We ran rigid-ion Morse (force field) on orthorhombic perovskite MgTiO3 (Pnma) and found that its energy relative to the C2/m phase is -72.93 meV/atom.

When GaAl4P5 (Imm2) (uniaxial strain ∥ [010]: +0.5%) is calculated with GFN1-xTB (tight binding), the atomic volume is 22 Å^3/atom.

When Y6V4Rh13 (Im-3m) is calculated with DFT-PBE, the highest spin moment of any atom is 0.900 Bohr magnetons.

When In2GaAlP4 (Cm) (biaxial ε∥ = -2%, (001) plane) is calculated with GFN1-xTB (tight binding), the energy relative to the unstrained structure is 6.774 meV/atom and the mean biaxial stress (tension positive) is -2.324 GPa.

When TiCoSi (P-62m) (-4.5% biaxial strain in the (0001) plane, other dimensions held) is calculated with DFT-PBE, the calculated electronic band gap is 0.0 eV.

We ran DFT (r2SCAN) on wurtzite GaSb (P63mc) and found that its θD from elastic constants is 261.6 K. In the lab, GaSb (F-43m) shows a Debye temperature of 265 K.

When Cu2ScAlO4 (P-6m2) (biaxial ε∥ = +3%, (11-20) plane) is calculated with MACE-MPA-0 (machine-learned potential), the energy relative to the unstrained structure is 19.17 meV/atom and the mean biaxial stress (tension positive) is 8.371 GPa.

When LiLaSb2O7 (I-4m2) is calculated with MACE-MPA-0 (machine-learned potential), the atomic volume is 14 Å^3/atom.